Calculations on tetragonal Co4GePt4 (I4/mmm, #139) with DFT-r2SCAN yield a lowest optical phonon at the zone centre (negative if imaginary) of 76.28 cm⁻¹.
With PET-OMat-S (machine-learned potential), we obtain for rhombohedral Cu3Sr (R-3m, #166) a lowest optical phonon at the zone centre (negative if imaginary) of 67.18 cm⁻¹.
With DFT-r2SCAN, we obtain for orthorhombic CrNbTa2W6 (Amm2, #38) a density of states within about 0.2 eV of the Fermi level of 0.442 states/eV per atom.
With DFT-r2SCAN, we obtain for Au9In3Bi2Sb (R3) (at 2 GPa) a lattice constant a of 8.008 Å, a lattice constant c of 18.14 Å, a density of 13.14 g/cm³, a mean distance to the nearest neighbour of 2.755 Å, a shortest distance from In to its first shell of neighbours of 2.739 Å and a longest distance from In to its first shell of neighbours of 3.535 Å.
With TASK, we obtain for monoclinic CsHSb (C2/m, #12) a hole mass (harmonic mean over directions) of 0.712 m_e.
With DFT-PBEsol, we obtain for monoclinic HfMo4O16Zr (C2/m, #12) (+3% uniaxial strain along [100]) a theoretical smallest direct gap of 2.998 eV.
Calculations on tetragonal Co2Ni5Sn (I4/mmm, #139) (at 10 GPa) with DFT-r2SCAN yield a net moment of 0.7 μB/atom.
Calculations on monoclinic MoO6Pb3 (C2/m, #12) (-2% biaxial strain in the (001) plane) with DFT-HSE06 yield a theoretical band gap of 2.0 eV.
Calculations on monoclinic Cd4S3Te (Pm, #6) with PET-OMat-S (machine-learned potential) (remark: without LO-TO splitting) yield a top optical phonon of 267 cm-1.
Calculations on tetragonal Cs4CuKO2S (P4/mmm, #123) with DFT-PBEsol (remark: doubtful) yield a mean electronic relative permittivity of 3.571 and a long-wavelength refractive index (mean over directions) of 1.890.
With DFT-PBEsol, we obtain for tetragonal Hg3Mg2S4Se (I-4m2, #119) a bulk modulus of 57 GPa.
Calculations on monoclinic HfSe12Zr3 (Cm, #8) (+1.5% uniaxial strain along [010]) with SevenNet-0+D3(BJ) (machine-learned potential) yield a volume of 22 Å³/atom.
Calculations on rhombohedral InLaNiPd3 (R3m, #160) with DFT-PBEsol yield a lowest optical phonon at the zone centre (negative if imaginary) of 17.56 cm⁻¹.
Calculations on monoclinic HfN3V2 (P21/m, #11) with MACE-MPA-0 (machine-learned potential) yield a shear modulus (Hill average) of 89.11 GPa, a Young's modulus (Hill average) of 232.5 GPa, a Poisson's ratio (Hill average) of 0.304, a longitudinal speed of sound in a polycrystal of 5.917 km/s, a transverse speed of sound in a polycrystal of 3.138 km/s and an elastic Debye temperature of 486.9 K.
With SOGGA11-X, we obtain for rhombohedral I2KTl (R-3m, #166) a theoretical band gap of 5.3 eV.
With DFT-PBEsol, we obtain for Mg4Se3S (P-43m) a bulk modulus of 50 GPa.
Calculations on orthorhombic GaNSn3 (Cmcm, #63) with MACE-MPA-0 (machine-learned potential) (remark: doubtful: it relaxed to a cell whose proportions differ from the given one's by over 8%) yield a volume of 21 Å³/atom.
Calculations on rhombohedral CGe5PbSi4Sn (R3, #146) (+0.8% biaxial strain in the (0001) plane) with DFT-r2SCAN yield a density of states within about 0.4 eV of the Fermi level of 0.135 states/eV per atom, an energy relative to the unstrained cell of 1.244 meV/atom and a mean in-plane stress, positive in tension of 1.311 GPa.
With r2SCAN+SOC, we obtain for tetragonal Co4Rh (I4/m, #87) a density of states within about 0.2 eV of the Fermi level of 0.821 states/eV per atom, a largest spin moment on one atom of 1.941 μB and a largest orbital moment on one atom, in size of 0.072 μB.
Calculations on orthorhombic NbNiSi (Pnma, #62) with vdW-DF-cx yield a density of states within about 0.4 eV of the Fermi level of 0.622 states/eV per atom.
Calculations on trigonal Al2Co3Cu (P3m1, #156) (at 4.5 GPa) with DFT-r2SCAN yield a density of states within about 0.2 eV of the Fermi level of 0.487 states/eV per atom, a spin polarisation near the Fermi level of -30.51 % and a largest spin moment on one atom of 1.713 μB.
Calculations on AlB3NP3 (Pm) with DFT-PBEsol yield a reflectance at 589 nm of 27.28 %, a refractive index at 589 nm of 3.133, an extinction coefficient at 589 nm of 0.390, a refractive index at 193 nm of 2.466 and an extinction coefficient at 193 nm of 2.982.
Calculations on MoC (P63/mmc) with DFT-PBEsol yield a bulk modulus of 290 GPa.
Calculations on trigonal Hf2SSe5V (P3m1, #156) with r2SCAN+D3(BJ) yield a net moment of 0.1 μB/atom.